crystal & space group & functional & result \\
\hline
Mg2VO4 & I41/amd & r2SCAN+U & m$_h$* (ab plane) 4.6 m₀; hole eff. mass (c direction) 3.6 m₀ \\
rhombohedral Cu$_2$TeCl$_6$ & R$\bar{3}$, No. 148 & r2SCAN+rVV10 & m$_h$* (ab plane) 7.2 m₀; hole eff. mass (c direction) 11 m₀ \\
C24H16N2 & P-1 & r2SCAN+rVV10 & hole effective mass m$_h$* at 11° from [001] 0.87 m₀; hole mass 6° off [1$\bar{1}$0] 6.0 m₀; hole mass 17° off [110] 25 m₀ \\
Li3Y3NpTe8 & R-3m & r2SCAN+rVV10 & m$_h$* (ab plane) 1.5 m₀; hole eff. mass (c direction) 0.50 m₀ \\
tetragonal Ag$_2$MgSnS$_4$ & P$\bar{4}$2m, No. 111 & r2SCAN & m$_h$* (ab plane) 1.2 m₀; hole eff. mass (c direction) 1.2 m₀ \\
monoclinic AsI & C2/m, No. 12 & r2SCAN+rVV10 & hole band mass in a direction inclined at 3° to [100] 0.34 m₀; m*$_h$,b 1.1 m₀; hole effective mass at 3° from the normal to the ab plane 1.7 m₀ \\
monoclinic C$_2$H$_4$BrN$_3$ & P2$_1$/c, No. 14 & r2SCAN+rVV10 & hole mass 23° off [101] 11 m₀; m*$_h$,b 15 m₀ \\
monoclinic SrUO$_2$(TeO$_3$)$_2$ & C2/m, No. 12 & r2SCAN+rVV10 & hole band mass in a direction inclined at 2° to [100] 1.1 m₀; hole effective mass at 2° from the normal to the ab plane 4.5 m₀; m*$_h$,b 5.0 m₀ \\
monoclinic CsRbSnSe$_2$S & C2/m, No. 12 & r2SCAN+rVV10 & m*$_h$,b 0.87 m₀; hole effective mass at 9° from the normal to the ab plane 3.6 m₀; hole band mass in a direction inclined at 9° to [100] 14 m₀ \\
Na5HfAs3 & P21/c & r2SCAN & m*$_h$,b 0.91 m₀; hole effective mass at 5° from the a* axis 2.0 m₀; hole effective mass m$_h$* at 5° from [001] 2.3 m₀ \\
Tl2BeSnTe4 & I-42m & r2SCAN+rVV10 & m$_h$* (ab plane) 0.36 m₀; hole eff. mass (c direction) 4.2 m₀ \\
monoclinic Ac$_2$Ta$_2$O$_7$Cl$_2$ & C2/m, No. 12 & r2SCAN & m*$_h$,b 1.1 m₀; hole mass 11° off [10$\bar{1}$] 39 m₀ \\
monoclinic Cu$_2$TiSe$_3$ & P2$_1$/m, No. 11 & r2SCAN+rVV10 & m*$_h$,b 0.35 m₀; hole band mass in a direction inclined at 19° to [100] 21 m₀; hole effective mass at 19° from the normal to the ab plane 30 m₀ \\
triclinic C$_9$H$_7$N$_3$OS & P$\bar{1}$, No. 2 & r2SCAN+rVV10 & hole mass 23° off [101] 6.0 m₀; hole mass 11° off [1$\bar{1}$$\bar{1}$] 7.0 m₀; hole effective mass at 26° from the normal to the ac plane 12 m₀ \\
monoclinic Na$_4$BeCl$_6$ & Cc, No. 9 & r2SCAN+rVV10 & m*$_h$,b 13 m₀; hole mass 2° off [10$\bar{1}$] 35 m₀ \\
hexacelsian (BaAl$_2$Si$_2$O$_8$) & P$\bar{3}$, No. 147 & r2SCAN & m$_h$* (ab plane) 23 m₀; hole eff. mass (c direction) 3.5 m₀ \\
trigonal Rb$_3$LiTc$_2$O$_8$ & P$\bar{3}$m1, No. 164 & r2SCAN & m$_h$* (ab plane) 8.5 m₀ \\
rhombohedral NaRuO$_3$ & R$\bar{3}$, No. 148 & r2SCAN & m$_h$* (ab plane) 1.1 m₀ \\
monoclinic Sr$_2$SnBiP & P2$_1$/m, No. 11 & r2SCAN+rVV10 & m*$_h$,b 0.82 m₀; hole mass 2° off [101] 1.1 m₀; hole mass 23° off [10$\bar{1}$] 2.8 m₀ \\
monoclinic LiPbVO$_4$ & P2$_1$/m, No. 11 & r2SCAN+rVV10 & hole effective mass at 18° from the normal to the ab plane 2.1 m₀; m*$_h$,b 3.7 m₀; hole band mass in a direction inclined at 18° to [100] 7.0 m₀ \\
hexagonal CsLaTe$_2$ & P6$_3$/mmc, No. 194 & r2SCAN+rVV10 & m$_h$* (ab plane) 0.75 m₀; hole eff. mass (c direction) 16 m₀ \\
La2SeF4 & R-3m & r2SCAN & m$_h$* (ab plane) 1.0 m₀ \\
monoclinic Ba$_2$SiTe$_4$ & P2$_1$/m, No. 11 & r2SCAN+rVV10 & m*$_h$,b 0.19 m₀; hole effective mass at 5° from the a* axis 2.1 m₀; hole effective mass m$_h$* at 5° from [001] 4.7 m₀ \\
monoclinic Cs2Li2UTe4 & C2/m & r2SCAN+rVV10 & m*$_h$,b 0.37 m₀; hole mass 25° off [101] 18 m₀ \\